First-principles data

compound & space group & system & functional & remark & result \\
\hline
Zr₄CN₃ & P4/mmm & (110) facet, slab thickness = 6.9 Å & PET-OMat-S (machine-learned potential) & - & surface energy 1.26 J/m2 \\
ZrPtGe & Pnma & (010) facet, slab thickness = 7.9 Å & v2-sregTM & - & work function 4.42 eV \\
ordered In₀.₆Al₀.₄Sb & Cm & neutral Al vacancy, vs. pure elements, 30 atoms/cell & DFT (r2SCAN) & doubtful & formation energy 2.75 eV \\
IrRhZnSi & F-43m & neutral antisite Si on the Ir sublattice, vs. pure elements, 64 atoms/cell & SevenNet-0 (machine-learned potential) & - & formation energy 1.28 eV \\